| Compound | Method | E_rel (first electron) [eV] | Eb [eV] |
|---|---|---|---|
| fourfold-coordinated vacancy in HfO2 at Δμ(O) = −2 eV | VASP (PBEsol, Makov-Payne) | 1.11 | 0.000 |